DFT results

r2SCAN with spin-orbit coupling gives Ag16BiAl15Te8Se24 [P1] an overall weight of one spin axis in the CB-edge spin texture with the r2SCAN meta-GGA of 94 % and a valence-band-edge valley splitting calculated with r²SCAN of 0.000 meV.

r2SCAN with spin-orbit coupling predicts that Sr7GeTa32O88 [#149] has an overall weight of one spin axis in the CB-edge spin texture with the r2SCAN meta-GGA of 62 % and a valence-band-edge valley splitting calculated with r²SCAN of 0.000 meV.